First-principles data

Cu2CdSnTe4 in I-42m, Cd 3d level, reference: cadmium, in space group 194 / r2SCAN meta-GGA / core-level binding energy referenced to the VBM 405.22 eV / core-level shift 0.02 eV / core-level shift in the initial-state approximation -0.57 eV / final-state contribution to the CLS 0.59 eV
BiCuOSe in P4/nmm, Bi 4f core level, reference: bismuth, in space group 166 / r2SCAN meta-GGA / core-level binding energy referenced to the VBM 158.68 eV / core-level shift 1.68 eV / core-level shift in the initial-state approximation 1.12 eV / final-state contribution to the CLS 0.56 eV
CuIn2AsTe2 in I-4m2, Te 3d5/2 level / HSE06 hybrid DFT / core-level binding energy referenced to the VBM 569.45 eV
O1-NiO2, O 1s level / HSE06 hybrid DFT / core-level binding energy referenced to the VBM 526.83 eV
β-Li3VO4, V 2p level, reference: vanadium, in space group 229 / r2SCAN meta-GGA / core-level binding energy referenced to the VBM 514.24 eV / core-level shift 2.14 eV / core-level shift in the initial-state approximation -0.37 eV / final-state contribution to the CLS 2.51 eV
Sc2SeS2 in Immm, Sc 2p level, reference: scandium, in space group 194 / r2SCAN meta-GGA / core-level binding energy referenced to the VBM 399.51 eV / core-level shift 1.21 eV / core-level shift in the initial-state approximation -0.04 eV / final-state contribution to the CLS 1.25 eV
SrV2O6 in Pnma, O 1s level / HSE06 hybrid DFT / core-level binding energy referenced to the VBM 526.35 eV
BiSbTe3 in P2/m, Sb 3d5/2 level / HSE06 hybrid DFT / core-level binding energy referenced to the VBM 526.01 eV
InS in I4/mmm, In 3d5/2 level / HSE06 hybrid DFT / core-level binding energy referenced to the VBM 441.63 eV
Cu2CdSiSe2S2 in C2, Si 2p core level, reference: silicon, in space group 227 / r2SCAN meta-GGA / core-level binding energy referenced to the VBM 100.96 eV / core-level shift 2.17 eV / core-level shift in the initial-state approximation 1.97 eV / final-state contribution to the CLS 0.20 eV
cubic pyrochlore Ca2Ta2O7, Ta 4f level, reference: tantalum, in space group 229 / r2SCAN meta-GGA / core-level binding energy referenced to the VBM 24.86 eV / core-level shift 3.26 eV / core-level shift in the initial-state approximation 1.44 eV / final-state contribution to the CLS 1.82 eV
CuNbN2 in R-3m, N 1s level, reference: TiN, in space group 225 / r2SCAN meta-GGA / core-level binding energy referenced to the VBM 395.82 eV / core-level shift -1.35 eV / core-level shift in the initial-state approximation -1.44 eV / final-state contribution to the CLS 0.09 eV
ordered Hf0.5Zr0.5O2 in P-4m2, O 1s level, reference: IrO2, in space group 136 / r2SCAN meta-GGA / core-level binding energy referenced to the VBM 527.69 eV / core-level shift -2.31 eV / core-level shift in the initial-state approximation -3.86 eV / final-state contribution to the CLS 1.55 eV
Cd4TeSe3 in P-43m, Se 3d core level, reference: 2H-NbSe2, in space group 194 / r2SCAN meta-GGA / core-level binding energy referenced to the VBM 53.19 eV / core-level shift 0.09 eV / core-level shift in the initial-state approximation -0.50 eV / final-state contribution to the CLS 0.59 eV
NiAl2O4 in Imma, Ni 2p3/2 core level / r2SCAN+U / core-level binding energy referenced to the VBM 856.20 eV
pyrochlore Y2Ge2O7, O 1s level / HSE06 hybrid DFT / core-level binding energy referenced to the VBM 526.73 eV
chalcopyrite GaAs0.5P0.5, Ga 2p level, reference: gallium, in space group 64 / r2SCAN meta-GGA / core-level binding energy referenced to the VBM 1116.58 eV / core-level shift 0.18 eV / core-level shift in the initial-state approximation -0.44 eV / final-state contribution to the CLS 0.62 eV
gamma-Ni2SiO4, O 1s level / HSE06 hybrid DFT / core-level binding energy referenced to the VBM 527.94 eV
KPO2NH in R-3, O 1s core level / HSE06 hybrid DFT / core-level binding energy referenced to the VBM 527.42 eV
ordered W0.75Mo0.25Se2 in P-6m2, Mo 3d5/2 level / HSE06 hybrid DFT / core-level binding energy referenced to the VBM 226.98 eV
mullite-type Bi2Al4O9, O 1s level, reference: IrO2, in space group 136 / r2SCAN meta-GGA / core-level binding energy referenced to the VBM 528.56 eV / core-level shift -1.44 eV / core-level shift in the initial-state approximation -3.46 eV / final-state contribution to the CLS 2.02 eV
ZnTa2O6 in P42/mnm, Ta 4f7/2 level / HSE06 hybrid DFT / core-level binding energy referenced to the VBM 23.06 eV
Zn2SiO4 phase II, Zn 2p3/2 level / HSE06 hybrid DFT / core-level binding energy referenced to the VBM 1016.30 eV
perovskite YGaO3, Ga 2p3/2 level / HSE06 hybrid DFT / core-level binding energy referenced to the VBM 1111.50 eV